Crystal & Space group & Case & Theory & Relative energy taking the Cm atomic ordering with 39% unlike-species pairs as zero [meV atom⁻¹] \\
\hline
Hg3 Mg2 Si4 Sr2 Zn1 & Cm, No. 8 & Cm atomic arrangement with 50% mixed pairs & PET-OMAD-S (machine-learned potential) & -0.028 \\
Ga4 S1 Se3 & Cm, No. 8 & Cm atomic arrangement with 50% mixed pairs & r2SCAN+D3(BJ)-ATM & -1.648 \\